DFT-LDA gives HgZnSeTe (P3m1) a calculated E_g of 0.0 eV.
WC gives Au5Co (Cmmm) (cell parameters taken from CoPt5) a calculated E_g of 0.0 eV.
MS1 predicts that AlGa4NP4 (R3m) has a calculated E_g of 0.6 eV.
QSGW gives GeSiO4 (Cmmm) a calculated E_g of 7.2 eV.
AK13 gives Ga2TaSbO8 (Cmmm) a calculated E_g of 2.6 eV.
HSE06 hybrid DFT predicts that BePbHgSe3 (Cm) (on the lattice of BeCdHgSe3) has a calculated E_g of 1.5 eV.
MS-PBEl predicts that rhombohedral perovskite AlBiO3 ((11-20) biaxial strain, ε_∥ = +1%, ε_⊥ = 0) has a calculated E_g of 3.2 eV.
HSE06 hybrid DFT predicts that Pb6SSe4Te (P3m1) ((0001) in-plane biaxial strain of +2.4%) has a calculated E_g of 0.7 eV.
HSE06 hybrid DFT gives FeMg3O4 (Cmmm) (remark: not the ground state) a calculated E_g of 3.4 eV.
HSE06 hybrid DFT predicts that TiWSi2C4 (P3m1) (P3m1 ordering, 30% unlike pairs) has a calculated E_g of 0.0 eV.
DD-PBE0 gives Cs5AuO2Se (P4/mmm) a calculated E_g of 3.2 eV.
r2SCAN+D3(BJ) predicts that carbon monoxide (Pnma) (at 0.5 GPa) has a calculated E_g of 5.6 eV.